Calculated properties

- Pd2RhSr2BaB3N3 [P-4m2]: DFT (r2SCAN) crystal density 6.43 g/cm³, formation energy with respect to competing phases 67 meV per atom, crystal binding energy relative to isolated atoms 5.28 eV atom⁻¹, N(EF) 0.12 per eV per atom
- Rh4As3Se5 [R3]: DFT (r2SCAN) crystal density 7.96 g/cm³, formation energy with respect to competing phases 30 meV per atom, crystal binding energy relative to isolated atoms 4.19 eV atom⁻¹, N(EF) 0.40 per eV per atom
- zinc beryllium selenide ZnBe3Se4 [Pmm2]: r2SCAN+rVV10 crystal density 4.63 g/cm³, formation energy with respect to competing phases 17 meV per atom, crystal binding energy relative to isolated atoms 3.92 eV atom⁻¹
- calcium magnesium zirconium oxide CaMgZr12O26 [R-3]: r2SCAN+rVV10 crystal density 5.66 g/cm³, formation energy with respect to competing phases 47 meV per atom, crystal binding energy relative to isolated atoms 7.44 eV atom⁻¹
- mercury tantalum sulfide HgTa2S4 [R32]: r2SCAN+rVV10 crystal density 7.82 g/cm³, formation energy with respect to competing phases 21 meV per atom, crystal binding energy relative to isolated atoms 5.27 eV atom⁻¹, N(EF) 0.46 per eV per atom
- lanthanum scandium oxide La2Sc2O5 [Imma]: DFT (r2SCAN) crystal density 5.68 g/cm³, formation energy with respect to competing phases 88 meV per atom, crystal binding energy relative to isolated atoms 6.81 eV atom⁻¹, N(EF) 0.04 per eV per atom
- Al2MgCaLi2N4 [P21]: DFT (r2SCAN) crystal density 2.93 g/cm³, formation energy with respect to competing phases 38 meV per atom, crystal binding energy relative to isolated atoms 4.47 eV atom⁻¹
- NaF [P63/mmc]: r2SCAN+rVV10 crystal density 2.91 g/cm³, formation energy with respect to competing phases 24 meV per atom, crystal binding energy relative to isolated atoms 3.97 eV atom⁻¹ [measured: NaF (NaCl structure, Fm-3m): cohesive energy 3.92 eV per atom; NaF (cubic, Fm-3m): density 2.804 g/cm³ (single crystal, 300 K)]
- Sr2ZnSi [P21/m]: DFT (r2SCAN) crystal density 3.78 g/cm³, formation energy with respect to competing phases 30 meV per atom, crystal binding energy relative to isolated atoms 2.83 eV atom⁻¹, N(EF) 0.10 per eV per atom
- cadmium zinc beryllium telluride Cd2ZnBeTe4 [I-4]: DFT (r2SCAN) crystal density 5.62 g/cm³, formation energy with respect to competing phases 15 meV per atom, crystal binding energy relative to isolated atoms 2.59 eV atom⁻¹
- tantalum tungsten carbide Ta2W2C3 [Pmc21]: DFT (r2SCAN) crystal density 15.50 g/cm³, formation energy with respect to competing phases 184 meV per atom, crystal binding energy relative to isolated atoms 8.07 eV atom⁻¹, N(EF) 0.40 per eV per atom
- SrOsSi [P4/nmm]: r2SCAN+rVV10 crystal density 7.32 g/cm³, formation energy with respect to competing phases 28 meV per atom, crystal binding energy relative to isolated atoms 5.56 eV atom⁻¹, N(EF) 0.35 per eV per atom